First-principles data

r2SCAN run on Co3NiAlSi3 (Pm) finished: E_f = -0.38 eV atom⁻¹
r2SCAN+rVV10 run on BeAlAsTe (Pmn21) finished: E_f = -0.53 eV atom⁻¹